Simulation summary

compound; symmetry; method; result
InCrTaO6; #102; r2SCAN+U; "modulus of the chromium nuclear quadrupole coupling e²Qq/h 29.0 MHz; highest NQR transition frequency for Cr 15.2 MHz; principal EFG component Vzz at the Ta site 15.7 ×10²¹ V/m²; quadrupole asymmetry parameter for tantalum 0.46; modulus of the tantalum nuclear quadrupole coupling e²Qq/h 1204 MHz; highest NQR transition frequency for Ta 252 MHz"
K2NaAcCl6; #14; r2SCAN+rVV10; "modulus of the sodium nuclear quadrupole coupling e²Qq/h 0.419 MHz; highest NQR transition frequency for Na 0.214 MHz; principal EFG component Vzz at the Ac site 3.62 ×10²¹ V/m²; quadrupole asymmetry parameter for actinium 0.97"
ZrTiCSe; #186; r2SCAN meta-GGA; "modulus of the titanium nuclear quadrupole coupling e²Qq/h 4.69 MHz; highest NQR transition frequency for Ti 1.01 MHz; principal EFG component Vzz at the C site 0.34 ×10²¹ V/m²; quadrupole asymmetry parameter for carbon 0.00; principal EFG component Vzz at the Se site 6.37 ×10²¹ V/m²; quadrupole asymmetry parameter for selenium 0.00"
Cs2LiCuCl4; #70; r2SCAN+rVV10; "modulus of the lithium nuclear quadrupole coupling e²Qq/h 0.0075 MHz; highest NQR transition frequency for Li 0.0038 MHz; principal EFG component Vzz at the Cu site 0.68 ×10²¹ V/m²; quadrupole asymmetry parameter for copper 0.18; modulus of the copper nuclear quadrupole coupling e²Qq/h 3.64 MHz; highest NQR transition frequency for Cu 1.83 MHz"